[r2SCAN] Na3SbO4 [P2/c]: ρ = 4.36 g/cm³, energy relative to competing phases = -101 meV/atom, cohesive energy per atom = 3.97 eV per atom